Simulation summary

According to r2SCAN meta-GGA, an In atom (bonded to 5 O; to 4 O without the defect; 2.58 Å from the defect) at an O vacancy holding two H (charge +2; as one H on metal and a hydroxyl; the missing O was bonded to 1 In and 2 Ga; nearest metals Ga at 1.9 Å, In at 1.9 Å, Ga at 3.1 Å, Ga at 3.2 Å and Ga at 3.6 Å) in non-crystalline In–Ga–Zn oxide with [In]:[Ga]:[Zn] = 2:3:1 (remark: such values missed their lab check, which had only other elements; a learned potential made the glass; includes a lasting rearrangement of the glass) has a quadrupole coupling C_Q of ¹¹⁵In of -224 MHz and a field-gradient asymmetry η of 0.53.
According to ωB97M-V//ωB97X-D3(BJ), gaseous Sc(NEtMe)2(OH) (name: bis(ethylmethylamido)(hydroxo)scandium) has a change in the cation's energy on relaxing from the neutral's geometry (the cation is rearranged) of -0.77 eV.
According to HISS, O interstitial near the amorphous Al$_{2}$O$_{3}$/amorphous SiO$_{2}$ interface (2.0 Å into the amorphous Al2O3 from interface 1, bonded to 3 Al at charge +2, bonded to 4 Al at charge -2) (remark: one site in one model; the glass itself may hold the carrier; includes a wider rearrangement of the stack; the defect moves or rebonds away from this site; not converged with the cell's size; the same calculation in HSE06 missed its lab check) has a transition level above valence band of amorphous Al2O3 (+2/+1) of 0.09 eV.
At the DFT (PBEsol) level, the rearranged defect that replaces one Ti with B in TiSi$_{2}$ (Cmcm) (remark: not checked against measurements) shows a formation energy relative to that of B's most stable site (extreme Ti-rich limit, where a native defect costs no energy) of 4.09 eV, a formation energy relative to that of B's most stable site (extreme Si-rich limit, where a native defect costs no energy) of 0.31 eV and a formation energy relative to that of B's most stable site (chemical potentials midway between their two extremes) of 2.20 eV.
At the ωB97M-V/C-PCM//B3LYP-D4 level, the aqueous cleavage of the Si-N bond of Si(NH2)2F-NH2 (a cluster model of silicon nitride) by water (helped by H3PO4) (3 further explicit waters, etchant at 1 mol/L, associative path) (remark: this method missed its lab check; another of the molecules may react from a side branch more easily; ωB97M-V's Si-N barriers are far below those from measured etch rates) shows a Gibbs energy barrier at 25 °C (largest rise from the reactants or any minimum reached first) of 56.5 kJ/mol and a log10 of the Eyring rate per bond in s⁻¹ (25 °C, 1 mol/L of etchant) of 2.9.
According to one-shot HSE06 on r2SCAN+rVV10 orbitals and geometries, a substrate-free Hf$_{0.5}$Zr$_{0.5}$O$_{2}$ film 6 cation layers thick, cut parallel to the (-111) plane of the monoclinic P21/c crystal (Hf and Zr in alternate planes, bare, doped with 2 Sc for Hf and 1 O vacancy per 44 Å² cell, dopants in the outermost cation layer) (remark: the same calculation in r2SCAN+rVV10 missed its lab check) has a segregation energy from the film's middle (negative if favorable) of -0.616 eV per Sc.
At the HSE06 ΔSCF on r2SCAN geometries level, the N-Zn pair (N$_{P}$–Zn$_{Ga}$) in GaP (charge -1, atom: N with 3 Ga at 2.01 Å and 1 Zn at 2.13 Å, part of the defect) (remark: such values missed their lab check; one k-point can split like atoms by about 0.3 eV) shows a core-level N 1s binding-energy shift (relative to N on P's site at charge 0) of -0.67 eV.
According to rev-vdW-DF2, the reaction HI* + O* → OH* + I* on Al/Cu-terminated η2-CuAl(001) (axes b < c < a) (remark: not checked against measurements) has a reaction energy (each species adsorbed separately) of -1.68 eV.
At the B3LYP-D4/C-PCM with no outer waters level, the aqueous [Co(NO$_{3}$)(OH)(H$_{2}$O)$_{4}$]⁺ ion (octahedral, singlet, ligand bound by 1 O; ligand, in any protonation state: nitrate) (remark: a closed shell was kept, though an open one is lower) shows a highest harmonic wavenumber of 3776 cm-1.
At the LC-ωPBE-D3(BJ)/SMD//B3LYP-D4 level, H$_{3}$PO$_{4}$ attack on a Si(OH)$_{3}$-OSiH$_{3}$ cluster representing SiO$_{2}$ with Si–O bond rupture in aqueous medium (2 further explicit waters, etchant at 1 mol/L, associative path) (remark: this method missed its lab check; a structure keeps a stray imaginary mode) shows a Gibbs energy of the first transition state relative to the separated reactants (Si-O forms, 25 °C) of 43.9 kJ/mol and a Gibbs energy of the second intermediate relative to the separated reactants (adduct, 25 °C) of 55.1 kJ/mol.
According to ωB97M-V//ωB97X-D3(BJ), gaseous Re(OOH)Cl4 (remark: the singlet is spin-contaminated, so the true gap may be twice this; strong spin-orbit coupling is left out) has an energy of the singlet relative to the triplet of 32.4 kJ/mol.
According to r2SCAN meta-GGA, the Ba-Ta pair (Ba$_{Hf}$–Ta$_{Hf}$) in monoclinic HfO$_{2}$ (P2$_{1}$/c) (net spin 1 μB at charge 0 and 0 μB at charge -1, in a metastable form at charge -1) (remark: one charge is never the lowest (negative U)) has a mass-weighted displacement ΔQ between the charge states (0/-1) of 4.78 amu^½ Å and a largest displacement of an atom between the charge states (0/-1) of 0.27 Å.
According to harmonic transition-state theory on optB88-vdW//rev-vdW-DF2, the reaction CH2* → CH* + H* on Al-terminated D023-ZrAl3(110) (remark: the same calculation in rev-vdW-DF2 missed its lab check on barriers) has a log10 of the forward rate constant in s⁻¹ (200 °C) of 1.6, a log10 of the forward rate constant in s⁻¹ (300 °C) of 3.6, a log10 of the forward rate constant in s⁻¹ (400 °C) of 5.0 and a log10 of the backward rate constant in s⁻¹ (300 °C, per site at unit coverages) of 5.7.
According to r2SCAN ΔSCF, the metal atom (of those within 4 Å) whose 1s level changes most at interstitial H (charge +1) in amorphous-phase InGaZnO$_{4}$ (remark: not checked against measurements; a learned potential made the glass; without the cell's charged background, about 0.2 eV higher per unit of positive charge; some sites include a lasting rearrangement of the glass) has a core-level Ga 2p binding-energy shift (relative to its element's mean in the defect-free film, mean over 26 sites where that is Ga) of 0.28 eV, a core-level Ga 2p binding-energy shift (relative to its element's mean in the defect-free film, lowest of 26 sites where that is Ga) of -0.17 eV, a core-level Ga 2p binding-energy shift (relative to its element's mean in the defect-free film, highest of 26 sites where that is Ga) of 0.65 eV, a core-level Ga 2p binding-energy shift (relative to its element's mean in the defect-free film, mean over the 18 sites where it's bonded to 4 O) of 0.32 eV and a core-level In 3d binding-energy shift (relative to its element's mean in the defect-free film, mean over 13 sites where that is In) of 0.11 eV.
At the HSE06 hybrid DFT level, Ge on Si's site next to Zn on Si's site in diamond cubic Si (Fd-3m) (net spin 2 μB at charge 0 and 1 μB at charge -1) (remark: the spin is unsure; from an extrapolated curve; such barriers missed their lab check, and real ones can be far lower) shows a classical capture barrier from the configuration-coordinate curves (electron capture at charge 0) of 1.15 eV, a Marcus capture barrier (electron capture at charge 0) of 1.03 eV, a classical capture barrier from the configuration-coordinate curves (hole capture at charge -1) of 0.10 eV and a Marcus capture barrier (hole capture at charge -1) of 0.07 eV.
According to DLPNO-CCSD(T)/CBS//B3LYP-D4 plus ωB97M-V/SMD solvation, SiF$_{3}$-OSiH$_{3}$ + NH$_{2}$OH(aq) (Si–O cleavage, attack via the etchant's O, SiO$_{2}$ cluster model) (3 further explicit waters, etchant at 1 mol/L, associative path) (remark: this method missed its lab check; the change with temperature is unreliable) has a log10 of the Eyring rate per bond in s⁻¹ (80 °C, 1 mol/L of etchant) of 4.9.
At the RPBE on r2SCAN+rVV10 geometries level, a short-circuited TiN(111)/HfO$_{2}$(001)/TiN(111) capacitor with a polar Pca2_1 film and Ti-terminated electrodes (8 cation planes thick, rock-salt TiN strained to fit the film, abrupt single-domain model, polarization counted from cubic fluorite, with 1/2 O removed and 1/2 N added for each outermost cation at its top interface, polarized toward the top interface) (remark: the same calculation in HSE06 missed its lab check; a band edge is near the Fermi level in r2SCAN+rVV10, so carriers may spill into the film; electrons in the film probably pin an interface's barrier) shows an electron barrier (interface that the polarization points away from) of 0.96 eV, an electron barrier (interface that the polarization points toward) of 0.26 eV, a hole barrier (interface that the polarization points away from) of 3.57 eV and a hole barrier (interface that the polarization points toward) of 4.26 eV.
At the LC-ωPBE-D3(BJ)/SMD//B3LYP-D4 level, the aqueous oxidation of the Ge-Si bond of Ge(OH)-Si at a corner of a ten-atom cage cut from silicon and capped with H, as on a (111) face, with Si elsewhere (a cluster model of SiGe) by HO2⁻ (3 further explicit waters, etchant at 1 mol/L, multistep oxidation) (remark: this method missed its lab check; the change with temperature is unreliable; ωB97M-V's barriers for Ge and SiGe are far above those from measured etch rates) shows a log10 of the Eyring rate per bond in s⁻¹ (80 °C, 1 mol/L of etchant) of 2.1.
According to ωB97M-V/SMD//B3LYP-D4, the intermediate in the aqueous cleavage of the Nb-O bond of NbO(OH)2-ONbO(OH)2 (a cluster model of Nb2O5) by HF with H3O⁺ (3 further explicit waters, etchant at 1 mol/L, its parts already together, a path on which the metal first binds the new group; at this point: with the bond whole and a new group other than water on the metal) has a Nb-O Wiberg bond order (bond to the leaving group) of 0.74.
At the r2SCAN meta-GGA level, O-doped GaAlAs$_{2}$ (P-4m2, 1.56% of As sites substituted, 3.4×10²⁰ cm⁻³) (ordered alloy, periodic array of neutral dopants, at the undoped r2SCAN lattice, site symmetry mm2, no spin-orbit coupling) (remark: not checked against measurements; another form is close in energy, and other methods may prefer it; one dopant per cell can't show mixed charge states) shows a number of free carriers per dopant in the host's bands of 0.00.
At the HSE06 on r2SCAN geometries level, 4H-SiC:Zn (P63mc, [Zn] = 1.3×10²¹ cm⁻³, 2.78% of C sites) (periodic array of neutral dopants, site beside 4 Si (hexagonal), at the undoped r2SCAN lattice, site symmetry 3m, no spin-orbit coupling) (remark: not checked against measurements; another form is close in energy, and other methods may prefer it; other states lie between the host-like edges) shows a calculated change in the band gap on doping (between the host-like band edges) of 0.221 eV and a calculated gap between the doped cell's filled and empty bands (at the sampled k-points) of 0.263 eV.
According to LAK with a full core hole on r2SCAN geometries, an O atom (neighbours Zn at 2.00 Å (which has 4 O), In at 2.12 Å (5 O), In at 2.20 Å (4 O), Zn at 2.27 Å (5 O); 2.88 Å from the defect) at an O vacancy (charge 0; the missing O was bonded to 3 In and 1 Zn; nearest metals Zn at 1.9 Å, In at 1.9 Å, In at 2.1 Å, In at 2.3 Å and Ga at 3.3 Å) in non-crystalline In–Ga–Zn oxide with [In]:[Ga]:[Zn] = 2:1:3 (remark: such values missed their lab check; a learned potential made the glass) has a shift of the onset of the O K-edge absorption (relative to the same atom without the defect) of -0.84 eV and a shift of the centroid of the O K-edge absorption (relative to the same atom without the defect) of 0.06 eV.
According to rev-vdW-DF2, the reaction 29 NiSi(s) + Ni(EtCp)2(g) → 15 Ni2Si(s) + 14 SiC(s) + 9 H2(g) (remark: this method missed its lab check, putting depositions too far uphill) has an electronic reaction energy of -4.05 eV, a reaction free energy with each gas at 1 bar (200 °C) of -9.72 eV, a reaction free energy with each gas at 1 bar (300 °C) of -10.52 eV and a reaction free energy with each gas at 1 bar (400 °C) of -11.30 eV.
According to r2SCAN+rVV10, the restructured bare (0001) surface of β-Si$_{3}$N$_{4}$ following adsorption of 6.0 molecules of HF per square nanometer (1.50 nm² cell) (remark: a rebuilt layer, which a real surface needn't reach) has a mean Bader charge (added H bonded to 1 N) of 0.43 e and a mean H-N bond length (added H bonded to 1 N) of 1.013 Å.